Calculated properties

When Mg4RhNi (space group I422) is calculated with r2SCAN (remark: doubtful), the density of states within about 0.2 eV of the Fermi level is 0.463 states/eV per atom.
When a sheet of SrInBF6 (space group P1) (1 layer) is calculated with TM (remark: doubtful), the ionization potential is 7.03 eV.
When the (110) face of tetrataenite (FeNi) (3.5-Å-thick slab) is calculated with r2SCAN (remark: doubtful: it includes the strain energy of another functional's geometry), the surface energy is 2.49 J/m².
When IrRh8(001) surface (space group I4/mmm) (7.6-Å-thick slab) is calculated with r2SCAN+D3(BJ)+SOC (remark: doubtful: it includes the strain energy of another functional's geometry), the surface energy is 3.28 J/m².
When IrAu2Zn5(100) surface (space group I4/mmm) (10.0-Å-thick slab) is calculated with r2SCAN+SOC, the density of states within about 0.2 eV of the Fermi level is 0.255 states/eV per atom.
When Zn substituting for Ag in RaAgSF (space group P4/nmm) (1 in 8) is calculated with HSE06, the computed widest gap near the Fermi level is 2.218 eV and the computed gap between filled and empty levels is 0.000 eV.
When AgNi2Pd2Sn (space group Imm2) is calculated with PBEsol, the formation energy is -0.04 eV per atom.
We ran r2SCAN on neutral Va_Au in LaPdAuSn2 (space group P4/nmm) (30-atom simulation cell, with respect to the elemental phases) and found that its formation energy is 0.96 eV.